Relaxed structures from a DFT study of Pd on Al's site in AlN (P63mc)

They can include metastable forms, forms that only their symmetry keeps from distorting, and reference structures, such as a clean host or a free molecule. Many lattices were held, and may come from another functional. Learned potentials proposed many of the starting structures, and made any amorphous part.

A supercell with the defect (79 Al, 80 N and 1 Pd atoms, charge -2, net moment 1 μB), relaxed in HSE06:
160
Lattice="-12.4285 0 0 6.2142 -5.3817 9.9579 -1.5536 13.4542 0" pbc="T T T"
Al -12.441 1.813 0.006
Al -9.331 1.788 0.006
Al -9.313 7.148 0.002
Al -10.866 9.843 0.001
Al -9.34 12.551 0.005
Al -6.216 12.565 0.007
Pd -12.335 12.625 0.072
N -7.754 -0.898 1.916
N -4.658 -0.891 1.909
N -1.558 -0.894 1.909
N -9.313 1.809 1.917
N -6.215 1.791 1.898
N -3.108 1.795 1.901
N -0.008 1.809 1.918
N -10.877 4.484 1.901
N -7.758 4.488 1.901
N -4.661 4.482 1.894
N -1.561 4.49 1.903
N -9.317 7.161 1.903
N -6.21 7.176 1.892
N -3.112 7.167 1.9
N -0.001 7.173 1.9
N -10.869 9.851 1.91
N -7.766 9.866 1.899
N -4.66 9.87 1.898
N -1.555 9.857 1.905
N -10.867 -0.893 2.223
Al -10.872 0.907 2.504
Al -7.776 0.892 2.491
Al -4.661 0.898 2.49
Al -1.546 0.894 2.491
Al -9.319 3.593 2.485
Al -6.214 3.581 2.481
Al -3.106 3.586 2.486
Al -0.004 3.594 2.493
Al -10.877 6.276 2.485
Al -7.76 6.279 2.488
Al -4.663 6.276 2.486
Al -1.555 6.281 2.488
Al -9.32 8.964 2.48
Al -6.212 8.972 2.48
Al -3.105 8.97 2.476
Al 0 8.976 2.488
Al -10.866 11.656 2.503
Al -7.764 11.663 2.487
Al -4.657 11.666 2.485
Al -1.553 11.659 2.498
N -9.286 -1.815 4.426
N -6.205 -1.791 4.387
N -3.112 -1.791 4.385
N -0.03 -1.812 4.421
N -7.767 0.899 4.397
N -4.659 0.897 4.393
N -1.554 0.9 4.398
N 1.553 0.941 4.429
N -9.32 3.6 4.386
N -6.212 3.58 4.373
N -3.104 3.586 4.384
N -0.005 3.603 4.399
N -7.761 6.28 4.383
N -4.663 6.274 4.382
N -1.553 6.279 4.384
N 1.551 6.278 4.383
N -9.319 8.963 4.374
N -6.213 8.968 4.379
N -3.109 8.964 4.373
N 0 8.967 4.393
Al 1.556 -0.896 4.907
Al -7.759 -0.9 4.987
Al -4.659 -0.902 4.984
Al -1.559 -0.9 4.987
Al -9.318 1.807 4.988
Al -6.214 1.792 4.981
Al -3.106 1.794 4.983
Al -0.003 1.806 4.989
Al -7.762 4.483 4.97
Al -4.663 4.477 4.969
Al -1.559 4.491 4.987
Al 1.557 4.49 4.985
Al -9.32 7.176 4.969
Al -6.212 7.178 4.991
Al -3.108 7.177 4.97
Al 0 7.175 4.983
Al -7.772 9.866 4.965
Al -4.656 9.867 4.967
Al -1.56 9.859 4.983
Al 1.56 9.857 4.985
N -6.235 -3.581 6.844
N -3.092 -3.583 6.848
N -7.76 4.466 6.848
N -4.663 4.46 6.846
N -9.332 7.186 6.847
N -3.098 7.183 6.85
N 0.001 -3.596 6.882
N 3.103 -3.595 6.884
N -7.764 -0.892 6.885
N -4.66 -0.905 6.886
N -1.558 -0.894 6.885
N 1.552 -0.896 6.851
N -6.211 1.785 6.879
N -3.108 1.789 6.88
N -0.007 1.804 6.89
N 3.112 1.8 6.886
N -1.56 4.488 6.887
N 1.558 4.489 6.886
N -6.21 7.178 6.884
N -0.001 7.172 6.878
Al 0.004 -1.794 7.449
Al 3.102 -1.792 7.449
Al 1.554 0.894 7.449
Al -6.218 -1.804 7.484
Al -3.105 -1.806 7.487
Al -7.768 0.898 7.472
Al -4.66 0.889 7.474
Al -1.554 0.897 7.473
Al -6.213 3.588 7.467
Al -3.116 3.587 7.485
Al 0 3.598 7.477
Al 3.118 3.597 7.485
Al -7.782 6.269 7.48
Al -4.644 6.26 7.474
Al -1.563 6.288 7.488
Al 1.563 6.289 7.484
Al -6.22 8.996 7.471
Al -3.114 8.964 7.467
Al -0.001 8.965 7.471
Al 3.111 8.966 7.467
N -4.682 -4.159 9.269
N -4.404 6.099 9.272
N 4.425 6.137 9.271
N -1.546 -4.479 9.363
N 1.552 -4.476 9.371
N 4.647 -4.474 9.366
N -6.253 -1.75 9.378
N -3.076 -1.761 9.381
N 0.007 -1.796 9.36
N 3.098 -1.789 9.361
N -4.661 0.885 9.373
N -1.538 0.893 9.37
N 1.547 0.886 9.359
N 4.651 0.903 9.371
N -3.085 3.53 9.378
N 3.088 3.549 9.378
N -6.215 3.566 9.363
N 0.002 3.595 9.373
N -1.524 6.292 9.38
N 1.521 6.295 9.378
Al -0.006 -3.591 9.949
Al 1.549 -0.901 9.947
Al 0.005 1.802 9.948
Al -1.565 4.494 9.949
Al 1.564 4.5 9.949
Al 3.106 -3.586 9.951
Al -4.663 -0.918 9.952
Al -1.538 -0.893 9.955
Al 4.643 -0.884 9.956
Al -6.216 1.788 9.955
Al 3.095 1.784 9.954
Al 4.657 4.49 9.951
Al 3.119 7.169 9.953
